DFT results

Au2CuZn4 [R-3m, No. 166] was studied in PBEsol, where its calculated band gap equals 0.00 eV.
AcZnAsO [P4/nmm, No. 129] was studied in HSE06, where its calculated band gap equals 1.18 eV.
Within MS-B86bl, PdCuIn2Sn4 [P2/m, No. 10] is found to have a calculated band gap of 0.00 eV.
Within PBEsol, Ti5Ni3Pd3Al [Imm2, No. 44] is found to have a calculated band gap of 0.00 eV.
Within r2SCAN, Y2ScAlO6 [P2_1/c, No. 14] is found to have a calculated band gap of 5.09 eV.
Within HISS, Hf2ZrNbN4(11-20) surface [P-6m2, No. 187] (4.6 Å thick film) is found to have a calculated band gap of 0.00 eV.
HgAsP(11-20) surface [R3m, No. 160] (7.0 Å thick film) was studied in optB88-vdW, where its calculated band gap equals 0.19 eV.
ordered InP0.5As0.5(110) surface [Pca2_1, No. 29] (10.3 Å thick film) was studied in r2SCAN, where its calculated band gap equals 0.42 eV.
Cu6Zn5Ge(001) surface [P2/m, No. 10] (6.4 Å thick film) was studied in vdW-DF3-opt1, where its calculated band gap equals 0.00 eV.
Within MS-PBEl, HfPdZn4(101) surface [P4/mmm, No. 123] (11.5 Å thick film) is found to have a calculated band gap of 0.00 eV.
Within HSE06, a (010) thin film of BaZnP (roughly 12 angstroms thick, using the ordered phase's crystallographic axes, outermost zinc atoms replaced by cadmium) is found to have a calculated band gap of 0.59 eV.
A (100) thin film of Rb2NbO3F (thickness t ≈ 10 Å) was studied in HSEsol, where its calculated band gap equals 1.83 eV.
Within r2SCAN, Ni3CuAl2 [Cmmm, No. 65] is found to have a calculated band gap of 0.00 eV.
Within HSE06, K2VBr6(111) surface [Fm-3m, No. 225] (5.9 Å thick film) (remark: doubtful) is found to have a calculated band gap of 1.74 eV.
Within LDA, ordered Rb0.4Na0.6Br(010) surface [C2/m, No. 12] (4.5 Å thick film) is found to have a calculated band gap of 4.37 eV.
Within rVV10, Ge2Bi2S5 [P-3m1] is found to have a calculated band gap of 0.64 eV.
ordered Cd0.5Zn0.5SiAs2 [I-4, No. 82] was studied in HSEsol, where its calculated band gap equals 1.79 eV.
Within HSE06, Y2ScZn [P4mm, No. 99] is found to have a calculated band gap of 0.00 eV.
RbLiSnBr6 [P312, No. 149] was studied in AM05, where its calculated band gap equals 1.71 eV.
Y3CuAg2 [P4/mmm, No. 123] was studied in vdW-DF3-opt1, where its calculated band gap equals 0.00 eV.
Within HSE06, the (110) surface of TiNb2Mo3 [P4/mmm] (4.5 Å film) is found to have a calculated band gap of 0.00 eV.
Within HSE06, Fe2Co2Al7(010) surface [C2/m, No. 12] (11.1 Å thick film) is found to have a calculated band gap of 0.00 eV.
HfSnS4 [C2/c, No. 15] was studied in HSE06+D3, where its calculated band gap equals 1.72 eV.
Within LDA, ordered PbIn0.5Ga1.5O4 [R-3m, No. 166] is found to have a calculated band gap of 1.63 eV.
ZnReF6(11-20) surface [R-3, No. 148] (7.8 Å thick film) was studied in HSE06, where its calculated band gap equals 3.01 eV.
The (100) surface of V5Ru2 [C2/m] (13.9 Å film) was studied in HSE06, where its calculated band gap equals 0.00 eV.
Pd3Cu4 [Fmmm, No. 69] was studied in PBEsol (remark: doubtful: it relaxed to a cell whose proportions differ from the given one's by over 8%), where its calculated band gap equals 0.00 eV.
Within HISS, Mn2Fe2Co [R3m, No. 160] is found to have a calculated band gap of 0.00 eV.
YNiF5(100) surface [C2/c, No. 15] (8.1 Å thick film) was studied in HSE06 (remark: not the ground state), where its calculated band gap equals 5.54 eV.
In experiments on bulk InSn (phase not stated), the band gap is 0 eV (a metal, no gap). Within optPBE-vdW, InSn(11-20) surface [P-6m2, No. 187] (14.6 Å thick film) is found to have a calculated band gap of 0.00 eV.
Within r2SCAN, MgYAu2 [P4/mmm, No. 123] is found to have a calculated band gap of 0.00 eV.
Sc2PTe2 [R-3m] was studied in r2SCAN-L, where its calculated band gap equals 0.00 eV.